Crystal	Case	Theory	Remark	Result
the aqueous cleavage of the Si-Sb bond of SiH2(OH)-SbH2 (a cluster model of antimony-doped silicon) by F⁻	3 further explicit waters, etchant at 1 mol/L, associative path	LC-ωPBE-D3(BJ)/SMD//B3LYP-D4	this method missed its lab check	Gibbs energy barrier at 25 °C (largest rise from the reactants or any minimum reached first) 47.4 kJ/mol; log10 of the Eyring rate per bond in s⁻¹ (25 °C, 1 mol/L of etchant) 4.5
aqueous reaction Si(NH2)3-NHSiF3 + HF2⁻ (Si–N scission, SiN_x cluster model)	plus 3 explicit H2O, etchant conc. 1 M, proceeding associatively	r²SCAN-D4/SMD//B3LYP-D4	this method missed its lab check; probably overstates the barrier, as another protonated group would leave first; ωB97M-V's Si-N barriers are far below those from measured etch rates	Gibbs energy barrier at 25 °C (largest rise from the reactants or any minimum reached first) 74.2 kJ/mol; log10 of the Eyring rate per bond in s⁻¹ (25 °C, 1 mol/L of etchant) -0.2
aqueous oxidation of the Si-H bond of SiH(SiH3)2-H (a cluster model of silicon) by H2O2 with NH3	extra explicit H2O: 3, etchant: 1 M and preassociated, oxidation: multistep	r²SCAN-D4/SMD//B3LYP-D4	this method missed its lab check	Gibbs energy barrier at 25 °C (largest rise from the reactants or any minimum reached first) 66.1 kJ/mol; log10 of the Eyring rate per bond in s⁻¹ (25 °C, 1 mol/L of preassociated etchant) 1.2
oxidation of the Si–Si bond in the silicon cluster model Si(OH)2F–SiH3 by aqueous peracetic acid	1 M etchant, +3 explicit H2O, multi-step oxidation	ωB97M-V/C-PCM//B3LYP-D4	this method missed its lab check	Gibbs energy barrier at 25 °C (largest rise from the reactants or any minimum reached first) 70.1 kJ/mol; log10 of the Eyring rate per bond in s⁻¹ (25 °C, 1 mol/L of etchant) 0.5
the aqueous cleavage of the Si-O bond of Si(OSiH3)F2-OSiH3 (a cluster model of SiO2) by HF	2 further explicit waters, etchant at 1 mol/L, associative path	r²SCAN-D4/SMD//B3LYP-D4	this method missed its lab check; rough, as its top isn't a saddle	Gibbs energy barrier at 25 °C (largest rise from the reactants or any minimum reached first) 36.5 kJ/mol; log10 of the Eyring rate per bond in s⁻¹ (25 °C, 1 mol/L of etchant) 6.4
H3PO4-promoted Si–N hydrolysis of the silicon nitride model cluster Si(NH2)2F-NH2 in water	plus 3 explicit H2O, etchant conc. 1 M, proceeding associatively	LC-ωPBE-D3(BJ)/SMD//B3LYP-D4	this method missed its lab check; ωB97M-V's Si-N barriers are far below those from measured etch rates	Gibbs energy barrier at 25 °C (largest rise from the reactants or any minimum reached first, even off the path) 103.6 kJ/mol; log10 of the Eyring rate per bond in s⁻¹ (25 °C, 1 mol/L of etchant) -5.4
reaction of water with Si(OH)3–CH2SiH3 (model compound for SiC or SiCO) that cleaves the Si–C linkage in aqueous solution	+3 explicit H2O, pure H2O, associative	LC-ωPBE-D3(BJ)/SMD//B3LYP-D4	this method missed its lab check	Gibbs energy barrier at 25 °C (largest rise from the reactants or any minimum reached first) 193.3 kJ/mol; log10 of the Eyring rate per bond in s⁻¹ (25 °C, in pure water) -21.1
Si-Si bond oxidation by H2O2 in water (silicon cluster model Si(SiH3)2(OH)-SiH3)	no further explicit waters, etchant at 1 mol/L, one-step oxidation	LC-ωPBE-D3(BJ)/SMD//B3LYP-D4	this method missed its lab check; a closed shell was kept, though an open one is lower	Gibbs energy barrier at 25 °C (largest rise from the reactants or any minimum reached first) 180.7 kJ/mol; log10 of the Eyring rate per bond in s⁻¹ (25 °C, 1 mol/L of etchant) -18.9
splitting of the silicon model compound SiH(SiH3)F-SiH3 at the Si-Si bond by the OH⁻ anion in water	plus 3 explicit H2O, etchant conc. 1 M, proceeding associatively	r²SCAN-D4/SMD//B3LYP-D4	this method missed its lab check; rough, as its top isn't a saddle	Gibbs energy barrier at 25 °C (largest rise from the reactants or any minimum reached first) 33.9 kJ/mol; log10 of the Eyring rate per bond in s⁻¹ (25 °C, 1 mol/L of etchant) 6.9
the aqueous cleavage of the Si-N bond of Si(OH)2-NH in the ring Si(OH)2NH(SiH2NH) (a cluster model of silicon nitride) by acid hydrolysis with H3O⁺	3 further explicit waters, etchant at 1 mol/L, an alternative to the lowest path found, associative path	ωB97M-V/SMD//B3LYP-D4	this method missed its lab check; the vibrations don't confirm a saddle; ωB97M-V's Si-N barriers are far below those from measured etch rates	Gibbs energy barrier at 25 °C (largest rise from the reactants or any minimum reached first) 10.6 kJ/mol
Ge–H oxidation reaction between GeF3-H and H2O2 in water	1 M etchant, +3 explicit H2O, multi-step oxidation	ωB97M-V/SMD//B3LYP-D4	this method missed its lab check; probably too high, as this functional overestimates saddles with a long O-O bond; ωB97M-V's barriers for Ge and SiGe are far above those from measured etch rates	Gibbs energy barrier at 25 °C (largest rise from the reactants or any minimum reached first) 109.7 kJ/mol; log10 of the Eyring rate per bond in s⁻¹ (25 °C, 1 mol/L of etchant) -6.4; log10 of the second-order Eyring rate constant per bond in L mol⁻¹ s⁻¹ (25 °C, dilute limit) -6.4
the aqueous cleavage of the Si-N bond of Si(CH3)(OH)2-NHSiH3 (a cluster model of SiCN) by OH⁻	3 further explicit waters, etchant at 1 mol/L, associative path	r²SCAN-D4/SMD//B3LYP-D4	this method missed its lab check; ωB97M-V's Si-N barriers are far below those from measured etch rates	Gibbs energy barrier at 25 °C (largest rise from the reactants or any minimum reached first) 57.0 kJ/mol; log10 of the Eyring rate per bond in s⁻¹ (25 °C, 1 mol/L of etchant) 2.8
the aqueous cleavage of the Si-O bond of SiF-O at a corner of the cage Si4O6, whose other corners bear H (a cluster model of SiO2) by acid hydrolysis with H3O⁺	3 further explicit waters, etchant at 1 mol/L, associative path	ωB97M-V/C-PCM//B3LYP-D4	this method missed its lab check; probably too high, as the hydronium must stay beside the bond	Gibbs energy barrier at 25 °C (largest rise from the reactants or any minimum reached first) 72.4 kJ/mol; log10 of the Eyring rate per bond in s⁻¹ (25 °C, 1 mol/L of etchant) 0.1
Si–N bond cleavage in Si(OH)3-NHCH3 (a cluster model of SiCN) by HF2⁻ in aqueous solution	plus 3 explicit H2O, etchant conc. 1 M, proceeding associatively	PBE0-D3(BJ)/SMD//B3LYP-D4	this method missed its lab check; ωB97M-V's Si-N barriers are far below those from measured etch rates	Gibbs energy barrier at 25 °C (largest rise from the reactants or any minimum reached first) 33.0 kJ/mol; log10 of the Eyring rate per bond in s⁻¹ (25 °C, 1 mol/L of etchant) 7.0
the aqueous cleavage of the Si-O bond of Si(OSiH3)3-OH (a cluster model of SiO2) by HCl	3 further explicit waters, etchant at 1 mol/L, its parts already together, an alternative to the lowest path found, associative path	PBE0-D3(BJ)/SMD//B3LYP-D4	this method missed its lab check	Gibbs energy barrier at 25 °C (largest rise from the reactants or any minimum reached first) 87.6 kJ/mol
OH⁻-induced rupture of the Si–H bond of Si(OH)3-H in aqueous media	plus 3 explicit H2O, etchant conc. 1 M, proceeding associatively	PBE0-D3(BJ)/SMD//B3LYP-D4	this method missed its lab check	Gibbs energy barrier at 25 °C (largest rise from the reactants or any minimum reached first) 51.2 kJ/mol; log10 of the Eyring rate per bond in s⁻¹ (25 °C, 1 mol/L of etchant) 3.8